Simulation summary

At the LAK on r2SCAN geometries level, an O atom (bonded to 2 In and 2 Ga; 3.99 Å from the defect) at interstitial H (charge -1; as H on metal; nearest metals In at 2.0 Å, In at 2.0 Å, In at 2.8 Å, In at 2.9 Å and In at 3.0 Å) in amorphous In-Ga-Zn-O (In:Ga:Zn = 3:1:1) (remark: such values missed their lab check; a learned potential made the glass; usually not the lowest form at this charge; includes a lasting rearrangement of the glass) shows a ¹⁷O NMR quadrupolar coupling parameter C_Q of 2.35 MHz.
At the DD-r2SCAN level, substitutional vanadium on the hafnium site in m-hafnium oxide (N↑ − N↓ equivalent to 2 μB at q = -1 and 3 μB at q = -2) (remark: such barriers missed their lab check, and real ones can be far lower) shows a classical electron-capture energy barrier from the crossing of the configuration-coordinate curves, initial charge -1 of 0.04 eV and a Marcus activation energy for electron capture by the defect in charge state -1 of 0.05 eV.
At the r2SCAN+rVV10 level, [AlMe2Cl]2 adsorbed on α-cristobalite SiO2(101) with 4.9 single silanols per nm² (molecular adsorption, coverage 0.61 nm⁻²) (remark: partly dissociated, with a bond stretched by over 18%) shows a deformation energy of the surface of 0.50 eV, an adsorbate contribution to the deformation energy of 1.42 eV, an interaction energy between the distorted adsorbate and distorted surface of -2.87 eV and a nonlocal dispersion contribution to the adsorption energy of -0.43 eV.
At the HSE06 level, an added O atom (bonded to 1 H at 0.97 Å and 1 Si at 1.64 Å with an angle of 119°; 0.1 Å into the amorphous SiO2 from the interface) at a Si dangling bond (backed by three Si, a centre of the Pb family) with added OH (charge 0; 0.3 Å into the Si from the interface) in a stack of SiO2/Si(001) stack (structure 3) (remark: one small model of the interface; includes a wider rearrangement of the stack; atoms move off their sites) shows a net charge on O from ground-state IAO population analysis of -0.84 e.